Computed values

bare GaAs(110), surface Ga atom (bonded to 3 As, and to O of the adsorbate; 0.5 Å below the adsorbate-free surface's top heavy atom; one of 2 alike) beside intact adsorbed O2, coverage 0.74 per nm² by r2SCAN on r2SCAN+rVV10 geometries (remark: a bond of the surface opens) => ground-state Bader charge of Ga 0.83 e, Bader charge on core-ionised Ga, counting the hole's positive charge 0.79 e, highest minus lowest initial-state Ga 2p3/2 core-level shift (CLS) among like atoms 0.07 eV
niobium(III) nitride (NbN) in P$\bar{6}$m2, Ti dissolved, rich limits set by the pure elements or spontaneous vacancies, ignoring other compounds by PBEsol on r2SCAN geometries (remark: not checked against measurements; this route is in doubt) => equilibrium activation energy for diffusion by the interstitial mechanism, relative to its most stable site (Nb-rich limit) 11.57 eV, equilibrium activation energy for diffusion by the interstitial mechanism, relative to its most stable site (N-rich limit) 14.23 eV
non-crystalline In–Ga–Zn oxide with [In]:[Ga]:[Zn] = 1:2:1, Ga atom (bonded to 4 O; 3.20 Å from the defect) at an O vacancy with one H 3.3 Å away (charge -1; as H on metal; the missing O was bonded to 2 Ga and 1 Zn; the metals nearest to the vacant site are In at 1.5 Å, Ga at 1.8 Å, Zn at 2.1 Å, In at 3.2 Å and Ga at 3.3 Å) by HSE06 on r2SCAN geometries (remark: such values missed their lab check; a learned potential made the glass; metals trap two of the electrons, and in HSE06 such forms are almost never as stable as charge +1) => ⁷¹Ga C_Q 10.2 MHz
the reaction SiH2Cl2* → SiHCl2* + H* on Si-terminated NbSi2(10-12) precovered with 3.9 N(CH3)2 per nm², 1.53 nm² cell by RPBE//rev-vdW-DF2 (remark: an adsorbed state may be short-lived; it may split as it lands; the surface itself rearranges; the layer rearranges into a higher form than its reference, and a lower one may exist; getting through the layer probably has a higher barrier; the reactant is unbound in this method, so this means little) => barrier height from the adsorbed reactant to the transition state 1.01 eV
Si-O bond breaking by HF(aq) in SiO$_{2}$ modeled as a SiF$_{3}$-OSiH$_{3}$ cluster, no further explicit waters, etchant at 1 mol/L, associative path by PBE0-D3(BJ)/SMD//B3LYP-D4 (remark: this method missed its lab check; the change with temperature is unreliable) => log10 of the per-bond transition state theory rate in s⁻¹ at 80 °C in 1 M etchant -3.1
monoclinic hafnium(IV) oxide in P2$_{1}$/c, Sc–Nb defect pair (ScHf–NbHf), in its lowest form at each charge by DD-r2SCAN (remark: not checked against measurements) => relaxation volume in charge state -1 with the Fermi level at the valence band maximum 0.4 Å^3, relaxation volume (charge state -1, electron reservoir at the CBM) -0.8 Å^3
decomposition of RhCl(CO)* to RhCl* + CO* on Cl-covered Al/Rh-terminated RhAl(110) at 4.0 Cl/nm², 1.01 nm² cell by rev-vdW-DF2 (remark: this method missed its lab check on clean surfaces' barriers; the barrier may be too high, as the path starts above the reactants' lowest state) => E$_{a}$,rev (from separately adsorbed products) 0.41 eV, coverage-induced shift of the transition-state energy from its clean-surface value, both relative to the gas phase 0.41 eV
ZnInGaO4 in R3m, As on O's site, ordered model, (1 Ga + 3 Zn)-coordinated O site, neutral, 1 unpaired electron, averaged over directions by r2SCAN + T-matrix and Boltzmann transport (remark: this method missed its lab check; leaves out scattering by the defect's spin or reorientation; the real, disordered material conducts heat much less well) => critical defect concentration for a 10% drop in κ$_{L}$ at 300 K 7.5e+18 cm^-3, critical defect concentration for a 50% drop in κ$_{L}$ at 300 K 1.6e+20 cm^-3